First-principles data

Task: estimate the rev-vdW-DF2 result for Pt3Si [Pm-3m].
Answer: elastic constant C44 70.14 GPa, Poisson's ratio (Hill average) 0.381, longitudinal speed of sound in a polycrystal 4.331 km/s, transverse speed of sound in a polycrystal 1.902 km/s and elastic Debye temperature 260.4 K